Simulation summary

aqueous [Ge(C3H4O3)(OH)4]²⁻ (octahedral, singlet, ligand bound by 1 alcohol O and 1 carboxyl O; ligand, in any protonation state: L-lactate) was studied in ωB97M-V/SMD//B3LYP-D4 with no outer waters, where its Wiberg bond order between germanium and the ligand's alcohol oxygen equals 0.54, its Wiberg bond order of the Ge–O(carboxyl) bond equals 0.37, its smallest Wiberg bond order among the Ge–OH bonds equals 0.55 and its largest Wiberg index between germanium and any coordinated OH⁻ equals 0.59. Within PBEsol ΔSCF on r2SCAN+rVV10 geometries, a C atom (in C4H10AlO3; bonded to 3 H and C) of the adsorbed product of the step O-AlEt2* + O3 → O-AlEt(CH2CH2-OOOH)* (earlier: AlEt3 monomer binds at O-H and loses Et as C2H6) on hydroxylated (0001) surface of α-Al2O3 with a bridging OH density of 15.3 nm⁻² (adsorbed at an areal density of 0.73/nm²) (remark: not checked against measurements; the product may have lower forms) is found to have a C 1s binding energy shift relative to C bonded to 3 H and C in gas-phase AlEt3 of -1.78 eV. The reaction CH3* + H* → CH4(g) (recombinative desorption) at two neighbouring rebonded atoms at a step's foot (Si-CH3 and Ge-H) on otherwise H-covered Si(001)-2×1 with rebonded SB steps (4.73 nm² cell) was studied in HSE06-D3(BJ)//r2SCAN+rVV10 with a ωB97M-V cluster correction (remark: r2SCAN+rVV10 missed its lab check on barriers; a state with two lone dangling bonds may have a lower, spin-polarized form), where its E_act equals 3.05 eV. A defect pair of a vacant Ga site and substitutional S on the N site (Va_Ga–S_N) in gallium mononitride (charge 0, spin 1, about C1 symmetry, nucleus: Ga with 4 N at 1.92 to 1.95 Å, 1.93 Å from the atom with the most spin) was studied in HSE06 (remark: the isotropic part lacks core polarization), where its isotropic hyperfine parameter a(⁶⁹Ga) equals -50.9 MHz and its b(⁶⁹Ga) (axial hf term, A∥ = a + 2b) equals 0.50 MHz. Within BEEF-vdW on rev-vdW-DF2 geometries, an ordered monolayer of the amine C6H7N (R-NH2 → RNH2*, R = phenyl) on clean (110) facet of RuO2 (remark: this kind of calculation missed its lab check; r2SCAN+rVV10's magnetism here may be an artefact; at one density or more, without spin, though the layer may be magnetic) is found to have a most favourable monolayer density in terms of energy per molecule (of 2.55, 3.4 and 5.1) of 2.55 molecules/nm². Li diffusion via vacancies in OsAl (No. 221) (substitutional on the Os site, paired with V_Os) was studied in r²SCAN, where its Bader charge on Li at the saddle point equals 0.83 e, its μ(Li) at the transition state equals 0 μ_B, its V_rel (saddle point) equals 3.4 Å^3, its shortest Li–Al separation in the transition-state geometry equals 2.63 Å and its shortest Li–Os separation in the transition-state geometry equals 2.92 Å. An O atom (bonded to 1 In and 2 Ga at 1.78 to 2.05 Å) in amorphous InGaO_x (In/Ga = 1/2) (defect-free quenched configuration #7) was studied in r2SCAN with semicore states (remark: such values missed their lab check; a learned potential made the glass), where its ¹⁷O C_Q equals 4.81 MHz. Within r²SCAN, an O atom (neighbours In at 2.05 Å (which has 6 O), In at 2.12 Å (6 O), In at 2.17 Å (6 O), In at 2.65 Å (5 O); 2.75 Å from the defect) at an O vacancy (charge 0; the missing O was bonded to 2 In and 1 Ga; nearest metals In at 1.6 Å, Ga at 1.7 Å, In at 2.6 Å, In at 3.3 Å and In at 3.6 Å) in amorphous InGaO_x (In/Ga = 2/1) (remark: not checked against measurements; a learned potential made the glass; with the core hole its sign may differ) is found to have an initial-state O 1s core-level binding energy shift relative to the O average in the defect-free film of -0.04 eV and an initial-state O 1s core-level binding energy shift relative to the same atom in the defect-free structure of 0.35 eV. Within PBEsol, antipolar orthorhombic Pbca ZrO2 (-2% biaxial strain relative to the polar phase's (101) plane, lowest-energy orientation for this phase) (remark: not checked against measurements) is found to have an energy above the polar Pca2_1 film of -19.8 meV per formula unit. Within HISS, substitutional Fe on the Ge site (Fe_Ge) in argutite (germanium(IV) oxide) (spin state with total moment 2 μB for defect charge 0 and 3 μB for defect charge -1, metastable form of the defect at charge -1) (remark: a lower electronic state was found; this method missed its lab check) is found to have a (−/0) CTL above the VBM of 1.95 eV and a (−/0) CTL below the CBM of 3.08 eV. Within r2SCAN ΔSCF on r2SCAN+rVV10 geometries, a surface Ru atom (bonded to 9 Ru, and to 2 C of the adsorbate; level with the adsorbate-free surface's top heavy atom) beside intact adsorbed HfCp2Me2 on Ru(0001) (clean surface) (adsorbed at an areal density of 0.99/nm²) (remark: its lab check passed, but had no case like this; partly dissociated, with a bond stretched by over 18%) is found to have a binding energy of the Ru 3d5/2 photoemission line (zero at the Fermi level, calibrated using one measured line) of 279.76 eV, a Ru 3d5/2 relative binding energy (substrate line set to zero) of -0.23 eV, an initial-state contribution to the Ru 3d5/2 core-level shift relative to the substrate peak of -0.18 eV and a Ru 3d5/2 final-state shift vs. the substrate line of -0.05 eV. MgZnO2 (Pmc21) with 6.25% of the Mg sites occupied by Nb (1.3×10²¹ cm⁻³) (ordered alloy, periodic dopants in charge state q = 0, undoped lattice parameters from r2SCAN, w/o SOC) was studied in TASK on r2SCAN geometries (remark: not checked against measurements), where its impurity potential seen by electrons 1.26 eV from E_C at a crystal momentum transfer of 0.74 Å⁻¹ (rms matrix element × V_cell) equals 74 eV Å³. Within r2SCAN+rVV10, antipolar Pbca Hf0.5Zr0.5O2 with a cation-site Sr fraction of 3.12% and O-site vacancy fractions of 1.56% compensating plus 1.56% uncompensated (zero pressure, one Zr16Hf15SrO62 SQS) (remark: not checked against measurements) is found to have an energy relative to the polar o-phase (Pca2_1) of -19.3 meV per formula unit. The band of the scissor of CH2 bonded to C and N (mixed with the antisymmetric deformation of CH3 bonded to C; 2 modes per cell) at the reacting site before the step O-SiH2(NEt2)* + H2O → O-SiH2(OH)* + HNEt2 (earlier: SiH2(NEt2)2 binds at O-H and loses NEt2 as HNEt2) on amorphous InGaZnO4 surface carrying 6.9 × 10¹⁴ OH/cm² (1.2 nm² supercell) was studied in r2SCAN+rVV10 (remark: one small patch, and a learned potential made the glass), where its fraction of the band's vibrational character from the assigned motion equals 62 %. Within HISS, substitutional Hg on the Mg site (Hg_Mg) in magnesium monoxide (net magnetization 2 μB (q = +2), 1 μB (q = +1)) (remark: such barriers missed their lab check, and real ones can be far lower) is found to have a hole capture barrier E_b (classical, CCD, initial charge state q = +1) of 0.01 eV and a Marcus-theory energy barrier to hole capture, initial charge +1 of 0.01 eV. Within HSE06 on r2SCAN geometries, SiGe:Mg (F-43m, [Mg] = 1.5×10²¹ cm⁻³, 6.25% of the Si sublattice) (ordered alloy, periodic dopants in charge state q = 0, undoped lattice parameters from r2SCAN, w/o SOC) (remark: not checked against measurements; unreliable, as the coarse k-mesh may polarize the carriers falsely; its carriers are neither clearly free nor bound) is found to have a conduction band edge spin splitting (minority minus majority) of 0.039 eV. Within LC-ωPBE-D3(BJ)/SMD//B3LYP-D4, the aqueous cleavage of the Si-O bond of SiF-O at a corner of the prism Si6O9, on the edge between its two triangles, whose other corners bear H (a cluster model of SiO2) by HF with H3O⁺ (3 further explicit waters, etchant at 1 mol/L, its parts already together, associative path) (remark: this method missed its lab check; the change with temperature is unreliable) is found to have a decadic logarithm of the Eyring–Polanyi rate per bond in s⁻¹ at 80 °C with the pre-formed etchant complex at 1 mol dm⁻³ of 1.1. Within ωB97M-V//ωB97X-D3(BJ), an intermediate of the gas-phase ligand exchange Ru(MeCp)2 + AlCl3 → Ru(MeCp)Cl + Al(MeCp)Cl2 (spin singlet, original and newly formed bonds coexisting) (remark: not checked against measurements) is found to have a H(298 K) − ΣH(free reactants, 298 K) of 68.0 kJ/mol. Within ωB97M-V/SMD//B3LYP-D4, the first transition state in the aqueous cleavage of the Si-Ge bond of SiH(OH)2-GeH3 (a cluster model of SiGe) by water (helped by H3PO4) (3 further explicit waters, etchant at 1 mol/L, associative path; at this point: Si-O forms and H transfer) is found to have a Wiberg index of the scissile Si–Ge bond to the leaving group of 0.88, a q_IAO(central Si) of 1.27 e, an IAO partial charge of the leaving germanium atom of 0.12 e and a Si-O Wiberg bond order (forming bond) of 0.41. Within r2SCAN on r2SCAN+rVV10 geometries, the reaction Si-O + HF → Si-F + H-O of one molecule with one Si-O bond in a-Y2Si2O7 (lowest-lying among such bonds considered) (remark: barely checked against measurements; a learned potential made the glass; probably about 0.2 eV too low, to judge by coupled cluster on molecules; the search is unsure in glasses with a metal; the molecule may have easier ways to react; the attacked bond doesn't fully break) is found to have a relative TS energy ΔE_TS (w.r.t. the gas-phase reactant and guest-free glass) of 0.15 eV. The reaction AlCl3 → AlCl2* + Cl* (dissociative adsorption) on uncovered Pt(111) surface (surface cell area 1.07 nm²) was studied in r2SCAN+rVV10 (remark: its electronic state is in doubt), where its d(Al–Cl) at the TS (bond cleaved) equals 3.02 Å and its lower bound on the TS imaginary frequency equals 74 cm⁻¹. Within ωB97M-V/SMD//B3LYP-D4, the aqueous oxidation of the Si-Si bond of SiF3-SiF3 (a cluster model of silicon) by peracetic acid (stepwise oxidative pathway, 1 M etchant, 3 added explicit waters) (remark: this method missed its lab check) is found to have a Gibbs energy of the fourth intermediate relative to the separated reactants (with the bond whole, 25 °C) of -17.3 kJ/mol, a Gibbs energy of the fifth transition state relative to the separated reactants (2 Si-O bonds form, Si-Si breaks and O-O breaks, 25 °C) of -0.4 kJ/mol and a relative Gibbs energy of the post-reaction complex (25 °C, separated reactants as zero) of -598.7 kJ/mol. Within r²SCAN, InN (P63mc) with O on 2.78% of the N sites (8.9×10²⁰ cm⁻³) (periodic array of neutral dopants, at the undoped r2SCAN lattice, no spin-orbit coupling) (remark: the same calculation in HSE06 missed its lab check) is found to have an absorption-edge blueshift of the pristine host in the rigid-band approximation (RBA) at equivalent electron doping of 1.741 eV, an optical effective mass m*_opt from rigidly filling the undoped host's conduction band with as many electrons of 0.426 m0 and an unscreened plasma energy of the undoped host in the rigid-band approximation at the same electron concentration of 1.70 eV. Within harmonic transition-state theory on optB88-vdW//rev-vdW-DF2, the reaction chd* → cyclo[CH2CHCHCHCHCH]* + H* on Ir(111) precovered with 2.9 PF3 per nm² (1.03 nm² cell, chd: 1,3-cyclohexadiene) (remark: the same calculation in rev-vdW-DF2 missed its lab check on clean surfaces' barriers; any barrier to entering the layer is left out; may be too fast, as any rise to the separated fragments isn't counted) is found to have a log10 of the reactive sticking coefficient at 300 °C, neglecting site blocking by the layer of 0.0. Substitutional Ru on the Si site (Ru_Si) in 4H-carborundum (4H polytype, Si(h) site, q = +1, 1 unpaired electron, no phonon-carrier scattering, defect concentration 1×10²⁰ cm⁻³, directionally averaged) was studied in HSE06 (partly with r2SCAN force constants) + T-matrix and Boltzmann transport (remark: the same calculation in r2SCAN missed its lab check on dopants that give free carriers; the defect's scattering is probably a little low; leaves out scattering by the defect's spin or reorientation; rough, as its electronic state depends on the k-points; the force constants are rough), where its phonon thermal conductivity at 300 K with defect-induced force-constant changes but no mass difference equals 318 W/m-K. A defect pair of a H interstitial and substitutional Mg on the Ti site (H_i–Mg_Ti) in rutile titanium(IV) oxide (No. 136) (charge 0, spin 1/2, about C1 symmetry, nucleus: Mg with 6 O at 2.02 to 2.09 Å, part of the defect, 2.09 Å from the atom with the most spin) was studied in HSE06 (remark: this charge is never the stable one), where its ²⁵Mg NQCC equals 2.64 MHz, its asymmetry of the EFG tensor equals 0.59, its integrated spin magnetization in the atom's Voronoi volume equals -0.003 electrons, its s-orbital spin population in the atom's PAW sphere equals -0.001 electrons and its p-projected spin magnetization within the atom's PAW sphere equals -0.001 electrons. a shorted capacitor of polar (Pca21) Hf0.5Zr0.5O2 (111) between Rh(111) electrodes (6 cation planes thick, ordered alloy, fcc Rh strained to fit the film, abrupt single-domain model, polarization counted from cubic fluorite, with 1 O removed for each outermost cation at its top interface) was studied in LDA on r2SCAN+rVV10 geometries (remark: not checked against measurements), where its interface-averaged electron Schottky barrier in the up-polarized state minus that in the down-polarized state equals -0.21 eV and its up-polarity energy with respect to down polarity equals 0.41 J/m2. Within rev-vdW-DF2, adsorbed CH3C(O)CHC(CH2)O on θ-CuAl2(101) with mixed Al/Cu termination is found to have a total net Bader charge summed over the adsorbate atoms of -1.86 e, a Δφ on adsorption at 1.41 nm² per adsorbate of -0.59 eV and a top harmonic vibrational frequency of the adsorbed species of 3092 cm⁻¹. A defect pair of substitutional Mg on the Zn site and substitutional Cu on the Zn site (Mg_Zn–Cu_Zn) in zinc monoxide (charge +1, spin 1, about C1 symmetry, nucleus: Cu with 4 O at 1.89 to 1.90 Å, part of the defect and with the most spin) was studied in HSE06 (remark: transition-metal guests' couplings missed their lab check; much of the isotropic part may be the PAW potential's error; the orbital term is left out, and may be large), where its ⁶³Cu principal hyperfine coupling constant (smallest in magnitude) equals -200 MHz, its ⁶³Cu principal hyperfine coupling constant (intermediate in magnitude) equals -302 MHz, its principal copper-63 hyperfine component of greatest magnitude equals -348 MHz and its core spin-polarization contribution to A_iso(⁶³Cu) equals -150 MHz. Within RPBE//r2SCAN+rVV10, the reaction Cl(g) → Cl(surface) on initially clean Si(111)-(2×2) adatom–rest-atom surface after adsorption of 15.6 Cl atoms per nm² (surface unit cell of 1.53 nm²) (remark: r2SCAN+rVV10 missed its lab check on metals; a rebuilt layer, which a real surface needn't reach) is found to have a mean ΔE_rxn from zero up to this coverage of -2.88 eV. An O atom (bonded to 3 In and 1 Ga at 1.86 to 2.54 Å) in amorphous In-Ga-Zn-O (In:Ga:Zn = 3:2:1) (defect-free quenched configuration #8) was studied in LAK on r2SCAN geometries (remark: such values missed their lab check; a learned potential made the glass), where its ¹⁷O C_Q equals -2.88 MHz. Within RPBE on r2SCAN geometries, Mg diffusion via vacancies in niobium disilicide (No. 180) (substitutional on the Si site, paired with V_Si) (remark: not checked against measurements; activation energies built on it missed their lab check) is found to have an E_m along [001] of 0.89 eV, an upper bound on the migration barrier for three-dimensional diffusion of 1.30 eV and an E_saddle,max (solute hops) − E_min (solute–vacancy pair) of 0.37 eV.